Computed values

LuZrO3F (Pc) by r2SCAN meta-GGA -> net moment 0.00 μB per atom
Ag2GaBO4 (P-1) by r2SCAN meta-GGA -> net moment 0.00 μB per atom
Ga3AlO3 (P-3) by r2SCAN meta-GGA -> net moment 0.00 μB per atom
Tl2MoSe4 (C2) by r2SCAN+rVV10 -> net moment 0.00 μB per atom
Cu3Sb2 (I4/mmm) by r2SCAN+rVV10 -> net moment 0.00 μB per atom
Hf3O4 (Imm2) by r2SCAN meta-GGA -> net moment 0.00 μB per atom
FeCo4Ir (P-6m2) by r2SCAN meta-GGA (remark: the magnetic order is undecided) -> net moment 0.00 μB per atom
K2NbSe3 (C2/m) by r2SCAN+rVV10 (remark: the magnetic order is undecided) -> net moment 0.17 μB per atom
ScHf(CN2)2N (P-1) by r2SCAN+rVV10 -> net moment 0.00 μB per atom
CuAlSnF7 (P212121) by r2SCAN+rVV10 -> net moment 0.00 μB per atom
Hf3O4H4 (Pmmn) by r2SCAN meta-GGA -> net moment 0.00 μB per atom
YZn11 (Pm-3m) by r2SCAN meta-GGA -> net moment 0.00 μB per atom
InTaS4 (P21/c) by r2SCAN+rVV10 -> net moment 0.00 μB per atom
TiSnO2 (R-3m) by r2SCAN+U+rVV10 -> net moment 0.10 μB per atom
LaBiZnO4 (P4/nmm) by r2SCAN+rVV10 -> net moment 0.00 μB per atom
YNiTiS5 (P3) by r2SCAN+rVV10 (remark: the magnetic order is undecided) -> net moment 0.03 μB per atom
MnNi3Al2 (P4/mmm) by r2SCAN meta-GGA (remark: the magnetic order is undecided) -> net moment 0.00 μB per atom
Y9ScB14O3 (P3m1) by r2SCAN meta-GGA -> net moment 0.00 μB per atom
Cu2NiWO5 (P21/m) by r2SCAN+U -> net moment 0.00 μB per atom
Ti8OsCu2Te (P2/c) by HSE06+D3 -> net moment 0.00 μB per atom
Nb2VN3 (P-3m1) by DFT (PBEsol) -> net moment 0.00 μB per atom
NaCa2CuS3 (R3m) by r2SCAN meta-GGA -> net moment 0.00 μB per atom
Al2Ge (Immm) by r2SCAN meta-GGA -> net moment 0.00 μB per atom
BaIn2Pb2Sb2 (R-3m) by r2SCAN meta-GGA -> net moment 0.00 μB per atom
CaMgFeTe3 (P21/m) by r2SCAN meta-GGA (remark: the magnetic order is undecided) -> net moment 0.47 μB per atom
ZrMoO5 (P4/n) by r2SCAN+rVV10 -> net moment 0.00 μB per atom
orthorhombic calcium titanium oxide (Pnma) by r2SCAN meta-GGA -> net moment 0.00 μB per atom
Al2(N3)3N (R-3m) by r2SCAN meta-GGA -> net moment 0.00 μB per atom
Na3PbTi2(CN2)6 (P-31m) by r2SCAN meta-GGA (remark: the magnetic order is undecided) -> net moment 0.04 μB per atom
Ta3O2 (P4/mmm) by r2SCAN meta-GGA -> net moment 0.00 μB per atom
NbRu3SnSb3 (R3) by r2SCAN+rVV10 -> net moment 0.00 μB per atom
Sr2In3N2 (P21/m) by r2SCAN meta-GGA -> net moment 0.00 μB per atom